crystal; system; theory; remark; result
amorphous InGaZnO4 (cooled at 270 K/ps); "O atom (bonded to 2 In, 1 Ga and 1 Zn; 2.79 Å from the defect) at an O vacancy holding two H (charge +2; as one H on metal and a hydroxyl; the missing O was bonded to 2 In and 2 Zn; nearest metals Zn at 1.7 Å, Zn at 1.9 Å, In at 2.9 Å, In at 3.4 Å and Ga at 3.5 Å)"; HSE06 on r2SCAN geometries; "such values missed their lab check; a learned potential made the glass; includes a lasting rearrangement of the glass"; quadrupole coupling C_Q of ¹⁷O 2.03 MHz
amorphous indium gallium zinc oxide with an atomic ratio of In:Ga:Zn = 2:2:1; "O atom (bonded to 3 Ga; 3.96 Å from the defect) at interstitial H (charge -1; as a hydroxyl; nearest metals Ga at 2.3 Å, In at 2.5 Å, In at 2.7 Å, In at 2.9 Å and Zn at 3.2 Å)"; LAK on r2SCAN geometries; "such values missed their lab check; a learned potential made the glass; metals trap two of the electrons, and in HSE06 such forms are almost never as stable as charge +1"; quadrupole coupling C_Q of ¹⁷O 4.75 MHz
In-Zn-O in the amorphous phase (In:Zn at. ratio 5:1); O atom (bonded to 4 In at 2.15 to 2.26 Å), defect-free, quenched sample 2; HSE06 on r2SCAN geometries; "such values missed their lab check; a learned potential made the glass; the sign means little, as η is near 1"; quadrupole coupling C_Q of ¹⁷O -1.84 MHz
amorphous In-Ga oxide (In:Ga = 2:1); "O atom (bonded to 4 In; 3.23 Å from the defect) at interstitial H (charge -1; as H on metal; nearest metals In at 1.9 Å, In at 1.9 Å, Ga at 2.5 Å, Ga at 2.6 Å and In at 3.2 Å)"; r²SCAN; "such values missed their lab check; a learned potential made the glass; usually not the lowest form at this charge; includes a lasting rearrangement of the glass"; "quadrupole coupling C_Q of ¹⁷O 2.22 MHz; field-gradient asymmetry η 0.48"
amorphous indium gallium zinc oxide with an atomic ratio of In:Ga:Zn = 1:3:2; "O atom (bonded to 2 Ga and 1 Zn; 2.67 Å from the defect) at an O vacancy holding one H (charge -1; as H on metal; the missing O was bonded to 2 In and 1 Ga; nearest metals In at 1.4 Å, In at 1.8 Å, Ga at 2.3 Å, Zn at 3.4 Å and Zn at 3.4 Å)"; HSE06 on r2SCAN geometries; "such values missed their lab check; a learned potential made the glass; metals trap two of the electrons, and in HSE06 such forms are almost never as stable as charge +1"; quadrupole coupling C_Q of ¹⁷O 5.44 MHz
amorphous indium gallium zinc oxide with an atomic ratio of In:Ga:Zn = 1:1:4; "O atom (bonded to 1 In and 3 Zn; 3.36 Å from the defect) at an O vacancy holding one H (charge -1; as H on metal; the missing O was bonded to 4 Zn; nearest metals Zn at 1.9 Å, Zn at 2.1 Å, Zn at 2.1 Å, Zn at 2.8 Å and Zn at 3.0 Å)"; HSE06 on r2SCAN geometries; "such values missed their lab check; a learned potential made the glass; it may ionize in a larger cell; metals trap two of the electrons, and in HSE06 such forms are almost never as stable as charge +1"; quadrupole coupling C_Q of ¹⁷O -3.17 MHz
amorphous indium gallium zinc oxide with an atomic ratio of In:Ga:Zn = 2:3:1; "O atom (bonded to 1 In, 2 Ga and 1 Zn; 2.72 Å from the defect) at an O vacancy holding one H (charge -1; as H on metal; the missing O was bonded to 1 In and 2 Ga; nearest metals Ga at 1.6 Å, Ga at 2.2 Å, In at 2.5 Å, Ga at 2.7 Å and Ga at 3.5 Å)"; r²SCAN; "such values missed their lab check; a learned potential made the glass; it may ionize in a larger cell; metals trap two of the electrons, and in HSE06 such forms are almost never as stable as charge +1"; "quadrupole coupling C_Q of ¹⁷O 3.82 MHz; field-gradient asymmetry η 0.70"
Ga-Zn-O in the amorphous phase (Ga:Zn at. ratio 2:1); "O atom (bonded to 2 Ga and 1 Zn; 3.05 Å from the defect) at an O vacancy holding two H (charge +2; as one H on metal and a hydroxyl; the missing O was bonded to 3 Ga; nearest metals Ga at 1.6 Å, Ga at 2.0 Å, Ga at 2.3 Å, Zn at 3.1 Å and Ga at 3.2 Å)"; r²SCAN; "such values missed their lab check; a learned potential made the glass"; "quadrupole coupling C_Q of ¹⁷O 4.67 MHz; field-gradient asymmetry η 0.23"
amorphous indium gallium zinc oxide with an atomic ratio of In:Ga:Zn = 4:1:1; O atom (bonded to 3 In and 1 Zn at 2.09 to 2.40 Å), defect-free, quenched sample 2; LAK on r2SCAN geometries; "such values missed their lab check; a learned potential made the glass"; quadrupole coupling C_Q of ¹⁷O 2.96 MHz
amorphous indium gallium zinc oxide with an atomic ratio of In:Ga:Zn = 2:1:1; "O atom (bonded to 3 In and 1 Zn; 3.35 Å from the defect) at an O vacancy holding one H (charge +1; as H on metal; the missing O was bonded to 2 In and 1 Ga; nearest metals In at 2.1 Å, In at 2.1 Å, Ga at 2.8 Å, Zn at 3.7 Å and Ga at 3.9 Å)"; r²SCAN; "such values missed their lab check; a learned potential made the glass; includes a lasting rearrangement of the glass; the sign means little, as η is near 1"; "quadrupole coupling C_Q of ¹⁷O -1.51 MHz; field-gradient asymmetry η 0.96"
amorphous In-Ga-Zn oxide (In:Ga:Zn = 1:1:2); "O atom (bonded to 1 Ga and 3 Zn; to 1 In, 1 Ga and 1 Zn without the defect; 2.18 Å from the defect) at an O vacancy (charge +2; the missing O was bonded to 2 Ga and 1 Zn; nearest metals Zn at 1.9 Å, Ga at 2.2 Å, Zn at 2.5 Å, Zn at 2.6 Å and Ga at 2.9 Å)"; LAK on r2SCAN geometries; "such values missed their lab check; a learned potential made the glass; includes a lasting rearrangement of the glass; the sign means little, as η is near 1"; quadrupole coupling C_Q of ¹⁷O 3.22 MHz
amorphous indium gallium zinc oxide with an atomic ratio of In:Ga:Zn = 3:1:1; "O atom (bonded to 4 In; 3.34 Å from the defect) at an O vacancy (charge 0; the missing O was bonded to 4 In; nearest metals In at 1.9 Å, In at 2.0 Å, In at 2.6 Å, In at 2.6 Å and In at 3.6 Å)"; r²SCAN; "such values missed their lab check; a learned potential made the glass"; "quadrupole coupling C_Q of ¹⁷O 2.72 MHz; field-gradient asymmetry η 0.47"
In2O3 in the amorphous state; O atom (bonded to 3 In at 2.06 to 2.08 Å), defect-free, quenched sample 2; r2SCAN with semicore states; "such values missed their lab check; a learned potential made the glass"; quadrupole coupling C_Q of ¹⁷O 5.02 MHz
amorphous indium gallium zinc oxide with an atomic ratio of In:Ga:Zn = 5:1:3; "O atom (bonded to 2 In and 2 Zn; 3.11 Å from the defect) at an O vacancy holding two H (charge 0; as two H on metals; the missing O was bonded to 3 In and 1 Zn; nearest metals In at 2.0 Å, In at 2.5 Å, Zn at 2.5 Å, In at 2.7 Å and In at 2.8 Å)"; r²SCAN; "such values missed their lab check; a learned potential made the glass; includes a lasting rearrangement of the glass"; "quadrupole coupling C_Q of ¹⁷O 2.74 MHz; field-gradient asymmetry η 0.09"
amorphous indium gallium zinc oxide with an atomic ratio of In:Ga:Zn = 3:1:2; "O atom (bonded to 4 In; 3.83 Å from the defect) at interstitial H (charge -1; as H on metal; nearest metals In at 1.7 Å, Ga at 2.9 Å, In at 3.0 Å, In at 3.4 Å and In at 3.4 Å)"; HSE06 on r2SCAN geometries; "such values missed their lab check; a learned potential made the glass; usually not the lowest form at this charge"; quadrupole coupling C_Q of ¹⁷O 2.71 MHz
amorphous In-Zn oxide (In:Zn = 1:1); O atom (bonded to 2 In and 2 Zn at 1.97 to 2.28 Å) (the higher in coupling of 2 such), defect-free, quenched sample 1; HSE06 on r2SCAN geometries; "such values missed their lab check; a learned potential made the glass"; quadrupole coupling C_Q of ¹⁷O 2.74 MHz
In-Ga-O in the amorphous phase (In:Ga at. ratio 1:1); "O atom (bonded to 4 In; 3.00 Å from the defect) at interstitial H (charge -1; as H on metal; nearest metals In at 1.9 Å, In at 2.3 Å, In at 2.7 Å, In at 3.2 Å and Ga at 3.4 Å)"; LAK on r2SCAN geometries; "such values missed their lab check; a learned potential made the glass; usually not the lowest form at this charge"; quadrupole coupling C_Q of ¹⁷O 3.85 MHz
Ga-Zn-O in the amorphous phase (Ga:Zn at. ratio 5:1); "O atom (bonded to 3 Ga; 2.11 Å from the defect) at interstitial H (charge +1; as a hydroxyl; nearest metals Ga at 2.4 Å, Zn at 2.4 Å, Ga at 2.6 Å, Ga at 3.1 Å and Ga at 3.2 Å)"; LAK on r2SCAN geometries; "such values missed their lab check; a learned potential made the glass"; quadrupole coupling C_Q of ¹⁷O 4.98 MHz
amorphous indium gallium zinc oxide with an atomic ratio of In:Ga:Zn = 2:1:2; "O atom (neighbours Ga at 1.97 Å (which has 3 O), Zn at 2.01 Å (4 O), In at 2.15 Å (4 O), In at 2.32 Å (6 O); 2.5 Å from the defect) at an O vacancy (charge 0; the missing O was bonded to 1 In, 1 Ga and 1 Zn; nearest metals Ga at 1.5 Å, Zn at 1.6 Å, In at 2.2 Å, Zn at 3.3 Å and Zn at 3.4 Å)"; r²SCAN; "such values missed their lab check; a learned potential made the glass"; "quadrupole coupling C_Q of ¹⁷O 1.79 MHz; field-gradient asymmetry η 0.47"
amorphous indium gallium zinc oxide with an atomic ratio of In:Ga:Zn = 1:2:1; "O atom (of a hydroxyl; neighbours Ga at 1.87 Å (which has 4 O), In at 2.21 Å (6 O), Zn at 2.30 Å (5 O); H at 0.977 Å; 0.98 Å from the defect) at interstitial H (charge +1; as a hydroxyl; nearest metals Ga at 2.4 Å, Zn at 2.7 Å, In at 2.7 Å, Ga at 2.8 Å and In at 3.0 Å)"; LAK on r2SCAN geometries; "such values missed their lab check; a learned potential made the glass"; "quadrupole coupling C_Q of ¹⁷O -6.54 MHz; field-gradient asymmetry η 0.75"
amorphous In-Zn oxide (In:Zn = 1:5); "O atom (bonded to 1 In and 3 Zn; 3.78 Å from the defect) at an O vacancy holding one H (charge +1; as H on metal; the missing O was bonded to 4 Zn; nearest metals Zn at 2.0 Å, Zn at 2.1 Å, Zn at 2.2 Å, Zn at 2.6 Å and Zn at 3.6 Å)"; r²SCAN; "such values missed their lab check; a learned potential made the glass; includes a lasting rearrangement of the glass"; "quadrupole coupling C_Q of ¹⁷O -2.28 MHz; field-gradient asymmetry η 0.77"
amorphous indium gallium zinc oxide with an atomic ratio of In:Ga:Zn = 5:1:6; "O atom (bonded to 3 In and 1 Zn; 2.63 Å from the defect) at an O vacancy holding one H (charge -1; as H on metal; the missing O was bonded to 1 In, 1 Ga and 2 Zn; nearest metals Zn at 1.9 Å, Ga at 1.9 Å, In at 2.2 Å, Zn at 2.3 Å and Zn at 3.4 Å)"; HSE06 on r2SCAN geometries; "such values missed their lab check; a learned potential made the glass; it may ionize in a larger cell; metals trap two of the electrons, and in HSE06 such forms are almost never as stable as charge +1"; quadrupole coupling C_Q of ¹⁷O 2.59 MHz
amorphous In-Ga-Zn oxide (In:Ga:Zn = 10:1:1); "O atom (bonded to 4 In; 3.92 Å from the defect) at interstitial H (charge -1; as H on metal; nearest metals In at 1.8 Å, In at 1.8 Å, In at 3.2 Å, In at 3.3 Å and In at 3.5 Å)"; LAK on r2SCAN geometries; "such values missed their lab check; a learned potential made the glass; usually not the lowest form at this charge; includes a lasting rearrangement of the glass"; quadrupole coupling C_Q of ¹⁷O 2.87 MHz